Simulation summary

Zr5Te6 [P-3m1] was studied in r2SCAN+rVV10, where its Zr–Te nearest-neighbor distance equals 2.84 Å. V<sub>2</sub>P<sub>4</sub>S<sub>13</sub> [P-1] was studied in r2SCAN+rVV10, where its P–S nearest-neighbor distance equals 1.98 Å and its V–S nearest-neighbor distance equals 2.33 Å. BiMgO<sub>3</sub> [Pnma] was studied in r2SCAN, where its Mg–O nearest-neighbor distance equals 2.06 Å and its Bi–O nearest-neighbor distance equals 2.15 Å. B1 InN was studied in r2SCAN, where its In–N nearest-neighbor distance equals 2.33 Å. Within r2SCAN, Sr<sub>2</sub>ScTaO<sub>6</sub> [C2/m] is found to have a Ta–O nearest-neighbor distance of 1.99 Å, a Sc–O nearest-neighbor distance of 2.09 Å and a Sr–O nearest-neighbor distance of 2.52 Å. Within r2SCAN, La<sub>4</sub>Ga<sub>6</sub>O<sub>15</sub> [Ima2] is found to have a Ga–O nearest-neighbor distance of 1.81 Å and a La–O nearest-neighbor distance of 2.34 Å. Within r2SCAN, YBi<sub>3</sub>O<sub>6</sub> [R-3] is found to have a Bi–O nearest-neighbor distance of 2.12 Å and an Y–O nearest-neighbor distance of 2.26 Å. Within r2SCAN+rVV10, Tl<sub>2</sub>SnCl<sub>6</sub> [Fm-3m] is found to have a Sn–Cl nearest-neighbor distance of 2.44 Å and a Tl–Cl nearest-neighbor distance of 3.49 Å. Within r2SCAN+rVV10, TlHgCl<sub>3</sub> [Pnma] is found to have a Hg–Cl nearest-neighbor distance of 2.43 Å and a Tl–Cl nearest-neighbor distance of 3.19 Å. Within r2SCAN+rVV10, Sb<sub>10</sub>S<sub>3</sub> [R-3m] is found to have a Sb–S nearest-neighbor distance of 2.74 Å and a Sb–Sb nearest-neighbor distance of 2.88 Å. Nb2CS MAX phase [P63/mmc] was studied in r2SCAN, where its Nb–C nearest-neighbor distance equals 2.21 Å and its Nb–S nearest-neighbor distance equals 2.63 Å. Within r2SCAN, glaserite-type K<sub>3</sub>YV<sub>2</sub>O<sub>8</sub> is found to have a V–O nearest-neighbor distance of 1.64 Å, an Y–O nearest-neighbor distance of 2.24 Å and a K–O nearest-neighbor distance of 2.55 Å. BaPr2ZnS5 [I4/mcm] was studied in r2SCAN, where its Zn–S nearest-neighbor distance equals 2.29 Å, its Pr–S nearest-neighbor distance equals 2.82 Å and its Ba–S nearest-neighbor distance equals 3.41 Å. Within r2SCAN, Sr<sub>2</sub>ZnAsN [P2<sub>1</sub>/m] is found to have a Zn–N nearest-neighbor distance of 1.90 Å, a Zn–As nearest-neighbor distance of 2.45 Å and a Sr–N nearest-neighbor distance of 2.48 Å. Within r2SCAN, Ba2PtH6 [Cmce] is found to have a Pt–H nearest-neighbor distance of 1.65 Å and a Ba–H nearest-neighbor distance of 2.64 Å. Mg5Si2O8F2 [P21/c] was studied in r2SCAN, where its Si–O nearest-neighbor distance equals 1.61 Å, its Mg–F nearest-neighbor distance equals 1.99 Å and its Mg–O nearest-neighbor distance equals 1.99 Å.